Calculations on the Si vacancy at the 30° Shockley partial dislocation in Si (No. 227) (Burgers vector 1/6⟨112⟩, line along ⟨110⟩, glide plane (111), core structure: glide set, with its core atoms paired along the line, one defect per 15.4 Å of line) with HSE06 on r2SCAN geometries (remark: the same calculation in r2SCAN missed its lab check) yield a binding energy to the dislocation (positive if they attract, Fermi level 0.16 eV above the valence band) of 1.83 eV and a binding energy to the dislocation (positive if they attract, Fermi level 1.11 eV above the valence band) of 1.43 eV.